First-principles data

At the r²SCAN+rVV10 level, a neutral Ag monovacancy in AgYBaSe₃ (space group Cmcm) shows a change of the net moment by a vacancy of 0.00 μB.
At the r²SCAN level, a neutral Fe monovacancy in Fe₃MnZr₂ (space group R-3m) shows a change of the net moment by a vacancy of -1.48 μB.
At the r²SCAN level, a neutral Mn monovacancy in Al₅Mn₂₄ (space group I-43m) shows a change of the net moment by a vacancy of 1.86 μB.
At the r²SCAN level, a neutral Ag monovacancy in MgAg₂GeSe₄ (space group I-4) shows a change of the net moment by a vacancy of 0.00 μB.